Computed values

[DFT-r2SCAN] anatase (titanium dioxide), zinc replacing titanium, N↑ − N↓ equivalent to 1 μB at q = +1 and 0 μB at q = 0 (remark: the same atoms are lower as another defect; from an extrapolated curve; such values missed their lab check): relaxation energy (charge +1, from the geometry of charge 0) = 0.84 eV, Huang Rhys factor (charge +1, from the geometry of charge 0) = 20
[PBEsol on HSE06 geometries] m-zirconia, nitrogen replacing oxygen adjacent to niobium replacing zirconium, charge -1, spin 1/2, on the O site with 4 Zr at a mean 2.21 Å, about C1 symmetry, nucleus: Zr with 7 O at 2.05 to 2.28 Å, 3.43 Å from the atom with the most spin (remark: not checked against measurements): quadrupole coupling eQVzz/h of ⁹¹Zr = -20.6 MHz
[harmonic transition-state theory on RPBE//rev-vdW-DF2] cyclo[CH(SiI3)CHCHCHCH]* ⟶ (Cp)* + SiI3* on CoSi2(110) with mixed Co/Si termination: log10 of the forward rate constant in s⁻¹ (200 °C) = 4.7, log10 of the forward rate constant in s⁻¹ (300 °C) = 6.5, log10 of the forward rate constant in s⁻¹ (400 °C) = 7.7, log10 of the backward rate constant in s⁻¹ (300 °C, per site at unit coverages) = -1.9, log10 of the reaction probability per collision from the gas (300 °C) = -15.2
[PBEsol on rescaled r2SCAN geometries] Al3Zr (I4/mmm), free-standing 1.36 nm diameter [110] nanowire, D023 structure, 48 atoms per repeat, as Al36Zr12 (remark: functionals differ widely on its moments; its moments gain little, and may vanish with more k-points): density of states at the Fermi level = 0.583 states/(eV atom)
[rev-vdW-DF2] N2H4 on Mo(321) in the presence of preadsorbed Cp (2.4 × 10¹⁴ cm⁻²), 1.67 nm² surface supercell (remark: this method missed its lab check on clean surfaces; the layer has a lower arrangement that the search missed): adsorption energy (negative if bound) = -1.49 eV
[HISS] substitutional Ga on the Al site near the interface of Al2O3 on GaN(0001), 4.9 Å into the amorphous Al2O3 from interface 2, the N face, (000-1), of GaN against Al2O3, at a site bonded to 5 O, Fermi level at the VBM of GaN, against α-Ga and fcc Al (remark: one site in one model; includes a wider rearrangement of the stack; not converged with the cell's size; a hybrid's energy for a metal is a doubtful reference; not checked against measurements): formation energy (charge -2) = 12.80 eV
[RPBE on r2SCAN geometries] tantalum nitride (TaN) (P-62m, hexagonal), zirconium replacing tantalum, most favorable crystallographically distinct site (remark: not checked against measurements; may not be converged with the cell's size): solution energy (against bulk Zr and bulk Ta) = -1.40 eV
[r2SCAN+rVV10] a 2-atom Bi cluster on bare RuAl(110), lowest form found, unreacted with the surface (remark: this method missed its lab check; the program warned about an electronic state; the slab's magnetism may be an artefact; a cluster changed between flat and heaped in this method): binding energy per atom against isolated adatoms (positive if bound) = 0.02 eV, energy to detach one atom as an isolated adatom = 0.04 eV, binding energy per atom against free atoms (positive if bound) = 3.89 eV
[r2SCAN on HSE06 geometries] polar orthorhombic hafnium oxide (Pca21, orthorhombic), fluorine replacing oxygen adjacent to zirconium replacing hafnium, charge 0, spin 1/2, on the O site with 3 Hf at a mean 2.10 Å, about C1 symmetry, nucleus: Zr with 6 O at 2.10 to 2.38 Å and 1 F at 2.21 Å, part of the defect and with the most spin (remark: the electron may be partly the host's own): net spin on the atom (in its Voronoi cell) = 0.463 electrons
[DD-PBE0 on HSE06 geometries] alpha-quartz SiO2 (P3221), Al on Si's site next to Zr on Si's site, charge 0, spin 1/2, about C1 symmetry, nucleus: Al with 4 O at 1.69 to 1.80 Å, part of the defect, 1.8 Å from the atom with the most spin (remark: HSE06, which gave the structure, may spread the hole too far; the isotropic part lacks core polarization): isotropic ²⁷Al hyperfine coupling a = -28.2 MHz, axial ²⁷Al hyperfine coupling b (A∥ = a + 2b) = 1.05 MHz
[PBEsol on r2SCAN geometries] amorphous ZrB2 with one Zr atom replaced by Ir, mean across local environments, one per site (remark: not checked against measurements; a learned potential made the glass; some hops don't start from their lowest state; some hops differ from the host atom's; sites were chosen for an easy hop of the host's atom): binding energy to a neighbouring Zr vacancy (positive if they attract) = 0.15 eV, activation energy of the vacancy hop relative to Zr's own (barrier difference less binding) = 0.23 eV
[r2SCAN+rVV10] Si(111) with a monolayer of F (one on each outermost Si atom), etch step Cl2(g) → Cl (on a further Si) + Cl (on a further Si), with the surface's Si-Si and Si-Si parted, and Si-F formed (the first reaction of Cl2 near the Si-Si back bond of (*Si)SiF3; once the site has reacted with 2 F2), 1.15 nm² supercell (remark: an adsorbed atom starts beneath the surface; so low a frequency is only rough): lower bound on the transition state's imaginary frequency = 93 cm-1
[LAK ΔSCF on r2SCAN geometries] In-Zn-O in the amorphous phase (In:Zn at. ratio 5:1), O atom (neighbours Zn at 1.88 Å (which has 4 O), In at 2.03 Å (5 O), In at 2.08 Å (5 O); 2.62 Å from the defect) at an O vacancy holding one H (charge +1; as H on metal; the missing O was bonded to 3 In; nearest metals In at 2.0 Å, In at 2.3 Å, In at 2.3 Å, Zn at 3.0 Å and In at 3.4 Å) (remark: not checked against measurements; a learned potential made the glass; without the cell's charged background, about 0.2 eV higher per unit of positive charge): core-level O 1s binding-energy shift (relative to its element's mean in the defect-free film) = 0.06 eV
[vdW-DF2] O2 on the clean W-terminated WC(0001) surface, non-dissociative adsorption, θ = 1.14 nm⁻² (remark: the same calculation in r2SCAN+rVV10 missed its lab check; at best metastable, as a reacted form is lower in r2SCAN+rVV10): adsorption energy (negative if bound) = -1.20 eV
[optB88-vdW//rev-vdW-DF2] CHCCCHCO* fragmentation step giving CHCCCH* + CO* on an Rh(100) slab (remark: the same calculation in rev-vdW-DF2 missed its lab check): activation barrier from the adsorbed reactant = 0.57 eV
[binary-encounter-Bethe (BEB) theory on Hartree-Fock orbitals with an ωB97M-V threshold] gaseous Pt(CO)2(thf), name: dicarbonyl(tetrahydrofuran)platinum (remark: not checked against measurements): total electron-impact ionization cross section at 70 eV = 22.1 Å², total electron-impact ionization cross section at 100 eV = 22.1 Å², total electron-impact ionization cross section at 200 eV = 18.4 Å², total electron-impact ionization cross section at 500 eV = 11.2 Å², total electron-impact ionization cross section at 1000 eV = 6.88 Å²
[r2SCAN+rVV10] otherwise clean GaN(10-10), reaction NH3(g) + Cl* → NH2* + HCl(g) (exchange with a surface group; the molecule's H atom bonds to the surface group's Cl atom, and the rest of the molecule stays on the surface) at a surface Ga atom, a neighbouring N bears H, 1.32 nm² cell (remark: not checked against measurements; a higher saddle may lie on the way; the barrier may be largely the molecule's release from another site): activation barrier (from the adsorbed state) = 2.93 eV, transition-state energy (relative to the separated reactants) = 1.03 eV, reverse barrier (from the adsorbed products) = 0.21 eV, overall barrier (largest rise from any state to a later one, desorption included) = 3.39 eV
[PBE0-D3(BJ)/SMD//B3LYP-D4] process H2O2 + Ge(OH)3(NHGeF3) → GeF3(OOH) + Ge(OH)3(NH2) in the aqueous phase, 1 M undissociated species in pure water, implicit solvent only (remark: checked against only a few measurements): Gibbs energy of reaction at 25 °C = 30.9 kJ/mol
[r2SCAN+rVV10] P42/mnm bct AlN (100) film, free-standing, 6 cation layers, indexing cell 5.3 × 5.3 × 3.1 Å, surface cell 2×1, HF coverage per face: 2 per 33 Å² (remark: not checked against measurements): effective coordination number in cation layer 1 (counted from the surface, mean of both faces) = 3.9, effective coordination number in cation layer 2 (counted from the surface, mean of both faces) = 4.0, effective coordination number in cation layer 3 (counted from the surface, mean of both faces) = 4.0
[DFT-r2SCAN] HfO2:Ho (6.25 cat%) in the monoclinic P21/c phase with compensating V_O on 1.56% of sites, relaxed lattice parameters and positions (zero stress), one Hf30Ho2O63 SQS, no configurational averaging (remark: not checked against measurements): mean optical permittivity = 4.48
[HSE06 on r2SCAN geometries] non-crystalline In–Ga–Zn oxide with [In]:[Ga]:[Zn] = 1:2:1, O atom (bonded to 1 In, 1 Ga and 1 Zn; 3.17 Å from the defect) at interstitial H (charge -1; as a hydroxyl; nearest metals Zn at 2.2 Å, Ga at 2.2 Å, In at 2.7 Å, Zn at 2.8 Å and Ga at 3.1 Å) (remark: such values missed their lab check; a learned potential made the glass; metals trap two of the electrons, and in HSE06 such forms are almost never as stable as charge +1): quadrupole coupling C_Q of ¹⁷O = 5.53 MHz
[DFT-HSE06] CuAu-I ordered In0.5Ga0.5As (P-4m2, tetragonal), sulfur replacing arsenic adjacent to an indium vacancy, atomically ordered alloy, global-minimum geometry for each charge state q (remark: not checked against measurements): lowest principal value of the elastic dipole (positive if it expands the crystal) (charge -2, Fermi level at the valence band top) = -13.6 eV, middle principal value of the elastic dipole (positive if it expands the crystal) (charge -2, Fermi level at the valence band top) = -13.1 eV, highest principal value of the elastic dipole (positive if it expands the crystal) (charge -2, Fermi level at the valence band top) = -5.2 eV
[ωB97M-V/SMD//B3LYP-D4] reaction of the F⁻ anion with SiH2(GeH3)–GeH3 (model compound for SiGe) that cleaves the Si–Ge linkage in water, associative path, 1 extra explicit water, 1 M etchant (remark: this method missed its lab check; with so few waters the barrier may be far off; ωB97M-V's barriers for Ge and SiGe are far above those from measured etch rates): gas-phase electronic part of the Gibbs energy barrier at 25 °C = -132.5 kJ/mol, continuum solvation part of the Gibbs energy barrier at 25 °C = 139.8 kJ/mol, zero-point part of the Gibbs energy barrier at 25 °C = -7.5 kJ/mol, thermal enthalpy part of the Gibbs energy barrier at 25 °C = 0.8 kJ/mol, entropic (-TΔS) part of the Gibbs energy barrier at 25 °C = 39.2 kJ/mol
[HSE06 on r2SCAN geometries] a-InGaZnO4 model prepared by cooling at 270 K/ps, metal with the most spin at an O vacancy holding one H (charge 0; with one electron trapped on metals) (remark: not checked against measurements; a learned potential made the glass; this method's Ga and In couplings were 30 to 70% too small in two measured radicals; the isotropic part lacks core polarization; such forms are almost never the stable ones; some sites may ionize in a larger cell; some sites aren't minima in HSE06; some sites have a separate and much higher structure than the next lower charge's): isotropic ¹¹⁵In hyperfine coupling (mean over 15 sites where that is In) = 5640 MHz, isotropic ¹¹⁵In hyperfine coupling (lowest of 15 sites where that is In) = 3045 MHz, isotropic ¹¹⁵In hyperfine coupling (highest of 15 sites where that is In) = 7475 MHz, scatter (1σ) of the isotropic ¹¹⁵In hyperfine coupling (over 15 sites where that is In) = 1486 MHz, isotropic ¹¹⁵In hyperfine coupling (mean over the 5 sites where it's bonded to 3 O) = 5633 MHz, isotropic ¹¹⁵In hyperfine coupling (mean over the 6 sites where it's bonded to 4 O) = 6380 MHz
[harmonic transition-state theory on r2SCAN+rVV10//rev-vdW-DF2] reaction Ru(cymene)(tmm)* → Ru(cyclo[C(C(CH3)2)CHCHC(CH3)CHCH])(tmm)* + H* on Ru(0001) precovered with 7.5 O per nm², 1.59 nm² cell, cymene: p-cymene, tmm: trimethylenemethane (remark: the same calculation in rev-vdW-DF2 missed its lab check on clean surfaces' barriers; the barrier may be too high, as the path starts above the reactants' lowest state; any barrier to entering the layer is left out; may be too fast, as any rise to the separated fragments isn't counted): log10 of the reaction probability per collision from the gas (300 °C, if the layer doesn't block it) = 0.0
[DD-PBE0 on HSE06 geometries] 4H-silicon carbide (P63mc, hexagonal), titanium replacing silicon adjacent to an interstitial nitrogen atom, 4H polytype, charge 0, spin 1/2, on the quasi-cubic site of Si, about Cs symmetry, nucleus: Ti with 1 N at 1.92 Å and 4 C at 2.01 to 2.06 Å, part of the defect, 1.92 Å from the atom with the most spin (remark: not checked against measurements): quadrupole coupling eQVzz/h of ⁴⁷Ti = -49.5 MHz
[optB86b-vdW on r2SCAN geometries] hafnium carbide (HfC) (Fm-3m, cubic), palladium replacing hafnium, rich limits from the elemental reference phases or the onset of spontaneous vacancy formation, neglecting secondary compound phases (remark: not checked against measurements): solution energy (Hf-rich, Pd from bulk Pd) = 4.73 eV, solution energy (C-rich, Pd from bulk Pd) = 3.31 eV
[DFT-r2SCAN] zinc-blende boron nitride, bromine replacing nitrogen: distance from the Br atom to its nearest neighbour, B (charge +1) = 1.88 Å, displacement of the Br atom from the lattice site (charge +1) = 0.06 Å, distance from the Br atom to its nearest neighbour, B (charge 0) = 1.89 Å, displacement of the Br atom from the lattice site (charge 0) = 0.08 Å, distance from the Br atom to its nearest neighbour, B (charge -1) = 1.86 Å, displacement of the Br atom from the lattice site (charge -1) = 0.05 Å
[LAK on r2SCAN geometries] non-crystalline In–Ga–Zn oxide with [In]:[Ga]:[Zn] = 1:1:2, Zn atom (bonded to 4 O; 3.44 Å from the defect) at an O vacancy (charge 0; the missing O was bonded to 2 Ga and 1 Zn; nearest metals Zn at 1.5 Å, Ga at 1.8 Å, Ga at 2.1 Å, Zn at 3.1 Å and Zn at 3.3 Å) (remark: such values missed their lab check; a learned potential made the glass; includes a lasting rearrangement of the glass): quadrupole coupling C_Q of ⁶⁷Zn = -11.4 MHz
[RPBE//rev-vdW-DF2] dissociation of adsorbed CH2CHCO into adsorbed CHCHCO and H on Ni(111) (remark: not checked against measurements): reaction energy (each species adsorbed separately) = -0.09 eV
[transition-state theory with Eckart tunneling on PBE0-D3(BJ)//ωB97X-D3(BJ)] gas-phase exchange reaction between SiH[N(CH3)2]3 and GeH4 to form SiH2[N(CH3)2]2 + GeH3N(CH3)2 (remark: not checked against measurements): log10 of the rate constant in cm³ molecule⁻¹ s⁻¹ (100 °C, high-pressure limit) = -32.4, log10 of the rate constant in cm³ molecule⁻¹ s⁻¹ (200 °C, high-pressure limit) = -28.6, log10 of the rate constant in cm³ molecule⁻¹ s⁻¹ (300 °C, high-pressure limit) = -26.1, log10 of the rate constant in cm³ molecule⁻¹ s⁻¹ (400 °C, high-pressure limit) = -24.3
[rev-vdW-DF2] Zn_Cu at the θ-CuAl2(001) (Al-terminated)/bilayer-graphene coincidence interface, one solute per 1.08 nm² of interface, 3:20 surface-cell match, rotation angle 15°, graphene under 3.5% and -0.4% in-plane strain (remark: not checked against measurements; an idealized interface, with no sites tried inside the graphene): segregation energy from a substitutional site in bulk CuAl2 (negative if bound) (most stable site) = -0.08 eV